Calculated properties

gaseous MoO2(CH3N(CH3)NH)Cl; ωB97X-D3(BJ); μ: 7.06 D
3C-SiC (F-43m), B on C's site; DD-RSH-CAM (remark: a lower state may be missing; a further charge may be stable; this method missed its lab check); maximum stable charge state, q<sub>max</sub>: 1 e; q<sub>min</sub> (lowest stable charge state): -1 e
amorphous SiO2 between Ru(0001) electrodes with 1.1 more O per nm², O atom (bonded to 2 Si at 1.62 to 1.67 Å with an angle of 127°; 2.6 Å from the defect's centre; 4.1 Å into the amorphous SiO2 from the electrode's outer plane) at an O vacancy (3.8 Å into the amorphous SiO2 from the electrode's outer plane) in a stack; LAK ΔSCF on r2SCAN geometries (remark: atoms' shifts narrowly missed their lab check; one small model of the interface); E<sub>B</sub>(O 1s, with defect) − E<sub>B</sub>(O 1s, same atom without defect): -0.42 eV
amorphous 2:1:1 indium-gallium-zinc oxide, Ga atom (bonded to 4 O; 2.75 Å from the defect) at interstitial H (charge -1; as a hydroxyl; nearest metals Zn at 2.5 Å, Ga at 2.8 Å, In at 2.8 Å, In at 3.0 Å and In at 3.0 Å); DFT-r2SCAN (remark: not checked against measurements; a learned potential made the glass; it may ionize in a larger cell; metals trap two of the electrons, and in HSE06 such forms are almost never as stable as charge +1; without the cell's charged background, about 0.2 eV higher per unit of positive charge; with the core hole its sign may differ); initial-state Ga 1s core-level binding energy shift relative to the Ga average in the defect-free film: 0.38 eV; initial-state Ga 1s core-level binding energy shift relative to the same atom in the defect-free structure: 0.13 eV
CH3C(C)O adsorbed on Al-terminated RuAl(100); optB88-vdW//rev-vdW-DF2 (remark: the same calculation in rev-vdW-DF2 missed its lab check); formation energy taking CH<sub>4</sub>(g), H<sub>2</sub>O(g) and H<sub>2</sub>(g) as reference states: 2.21 eV
wurtzite GaN (P63mc), interstitial Ti, charge +1, spin 3/2, about C3v symmetry, nucleus: Ti with 6 N at 2.18 to 2.38 Å and 6 Ga at 2.34 to 2.56 Å, part of the defect and with the most spin; DD-PBE0 on HSE06 geometries (remark: not checked against measurements; the ground state is unsure); C<sub>Q</sub>(⁴⁷Ti): 3.42 MHz
Pca2₁ HfO<sub>2</sub> with 6.25% Ti on the cation sites, single-domain (111) epitaxial film at -2% in-plane biaxial strain, single Hf<sub>30</sub>Ti<sub>2</sub>O<sub>64</sub> SQS, 1 ∥ long axis, 3 ∥ polarization defined relative to the fluorite phase; r2SCAN+rVV10 (remark: not checked against measurements); C11: 455 GPa; C22: 430 GPa; C33: 406 GPa; C23: 142 GPa; C13: 138 GPa; C12: 185 GPa
O-deficient monoclinic HfO<sub>2</sub> (P21/c) with 1.56% of O sites vacant and uncompensated, Hf<sub>32</sub>O<sub>63</sub> supercell, zero stress; r2SCAN+rVV10 (remark: not checked against measurements); energy relative to the polar o-phase (Pca2_1): -38.6 meV per formula unit
an isolated pair of neutral P and V atoms, lowest electronic state found, head-on collision, by centre-of-mass energy; scalar-relativistic MP2 (remark: not checked against measurements); r<sub>min</sub>(E = 1 eV): 1.606 Å; r<sub>min</sub>(E = 3 eV): 1.540 Å; r<sub>min</sub>(E = 10 eV): 1.384 Å; r<sub>min</sub>(E = 100 eV): 0.914 Å; r<sub>min</sub>(E = 300 eV): 0.688 Å; r<sub>min</sub>(E = 1000 eV): 0.450 Å
the transition state of the gas-phase reaction Hf(N(CH3)2)3Cp + HOSiH2OSiH2OH → Hf(OSiH2OSiH2OH)(N(CH3)2)3 + CpH, singlet path; path: proton relay through the neighboring OH; second reactant: a molecular model of a pair of neighbouring silanols; surface modeled: silica; ωB97X-D3(BJ); absolute frequency of the imaginary mode: 1151 cm^-1; sum of Hirshfeld atomic charges Σq over the fragment from reactant 1: 0.00 e
an extra H atom in amorphous Ti42Si8N50, in one cell, at the most stable site, with nearby atoms Ti 1.91, Ti 1.94, Ti 2.16 Å away, without zero-point energy; RPBE on rescaled r2SCAN geometries (remark: not checked against measurements; a learned potential made the glass); dissolution energy per atom from gaseous H<sub>2</sub> at the most stable site: -0.51 eV
amorphous 3:2:1 indium-gallium-zinc oxide, O atom (bonded to 2 In, 1 Ga and 1 Zn at 1.78 to 2.47 Å), defect-free, melt-quenched sample 2; DFT-r2SCAN (remark: such values missed their lab check; a learned potential made the glass); ¹⁷O quadrupole coupling C_Q (eQV_zz/h): 4.42 MHz; asymmetry η<sub>Q</sub> of the quadrupole coupling tensor: 0.85
gas-phase reaction Si(CH3)3(N(CH3)2) + Si(OH)3(Si(OH)3) → Si(CH3)3(Si(OH)3) + Si(OH)3(N(CH3)2), second reactant: a molecular model of an oxygen vacancy, which is an Si-Si bond; surface modeled: silica; ωB97M-V//ωB97X-D3(BJ) (remark: not checked against measurements); Δ<sub>r</sub>H(298 K): -17.1 kJ/mol; Gibbs free energy of reaction at 100 °C and 1 bar: -24.3 kJ/mol; Gibbs free energy of reaction at 200 °C and 1 bar: -26.0 kJ/mol; Gibbs free energy of reaction at 300 °C and 1 bar: -27.7 kJ/mol; Gibbs free energy of reaction at 400 °C and 1 bar: -29.4 kJ/mol
decomposition COOH* → CO<sub>2</sub>* + H* over Si-terminated IrSi(011), indexed with b < a < c; harmonic transition-state theory on RPBE//rev-vdW-DF2; log10 of the forward rate constant in s⁻¹ at 200 °C: 6.3; log10 of the forward rate constant in s⁻¹ at 300 °C: 7.5; log10 of the forward rate constant in s⁻¹ at 400 °C: 8.3; log10 k<sub>b</sub> (s⁻¹ per site, unit coverages) at 300 °C: 5.0
one Ir atom on free-standing pristine monolayer 1T-HfS2; rev-vdW-DF2 on r2SCAN+rVV10 geometries (remark: the same calculation in r2SCAN+rVV10 missed its lab check; may not be converged); penetration transition-state energy vs. free atom: -3.28 eV
dissociative electron capture by gaseous CoF<sub>2</sub> to give CoF⁻ and atomic fluorine; CCSD(T)//ωB97X-D3(BJ) (remark: not checked against measurements); thermodynamic threshold energy at 0 K: 3.94 eV
(111)-oriented cubic L12 Al<sub>3</sub>Zr at a coverage of one hydrogen adatom per cell, slab supercell with a 116 Å² surface area per side; r2SCAN + Boltzmann transport (remark: this method missed its lab check on pure metals; a wider cell would probably scatter more); diffusivity of surface scattering, 1 - p (0 if perfectly specular): 0.522; slope of film resistivity versus inverse thickness per surface, thick-film limit: 9.17 μΩ cm nm; diffuse scattering cross section per defect: 3.5 Å²; defect-induced increase in the resistivity-thickness product, scaled to a defect density of 1 nm⁻²: 0.62 μΩ cm nm
Na–Lu pair (neutral atoms, isolated), head-on approach along the lowest potential curve found, at the stated c.m. energy; scalar-relativistic PBE0 (remark: not checked against measurements); r<sub>min</sub>(E = 1000 eV): 0.520 Å; r<sub>min</sub>(E = 3000 eV): 0.3571 Å
gaseous ZnCl(OiPr); PBE0-D3(BJ); μ: 2.02 D; orbital energy of the HOMO: -7.74 eV; computed ΔE<sub>HOMO</sub>-LUMO: 6.62 eV; zero-point energy (ZPE): 259.7 kJ/mol; standard molar entropy at 298 K: 380 J/(mol K); harmonic wavenumber of the strongest infrared band: 1195 cm^-1
bare Mo(110), reaction AlEt3 → AlEt2* + Et* (AlEt3 = triethylaluminium) at a full inhibitor layer of butanethiol (bound by BuSH → C4H9S* + ½ H2; 5.9 per nm²), 1.54 nm² cell; r2SCAN+rVV10 (remark: an unconfirmed saddle; the inhibitors move aside, over an unknown barrier); Al–C distance between the reacting atoms in the transition state: 2.42 Å; Al–Mo distance between the reacting atoms in the transition state: 3.96 Å; C–Mo distance between the reacting atoms in the transition state: 2.86 Å
gas-phase dissociative ionization e⁻ + CrO2HEt → CrO2H + C2H5⁺ + 2 e⁻; r2SCAN-D4//ωB97X-D3(BJ) (remark: not checked against measurements; the double hybrid and the other functionals disagree); thermodynamic threshold energy at 0 K: 10.76 eV
gaseous tetrakis(tert-butoxo)hafnium (Hf(OtBu)4), Hf atom (bonded to 4 O), one molecule in free space; r2SCAN+rVV10; Hf-O bond distance: 1.92 Å
β-Si3N4(0001) with 6.0 NH2 and 6.0 NH per nm², etch step (*N)2(*NH)Si(SH) + H2O(g) → (*N)2(*NH)Si(OH) + H2S(g) (H2O replacing SH), 1.50 nm² cell; r2SCAN+rVV10 (remark: so low a frequency is only rough); lower bound on the imaginary frequency of the transition state: 171 cm^-1
perovskite modification of SrTiO<sub>3</sub>, (001) film at +2% biaxial strain, space group Ima2; DD-PBE0 on r2SCAN+rVV10 geometries (remark: not checked against measurements); computed VBM–CBM gap: 3.81 eV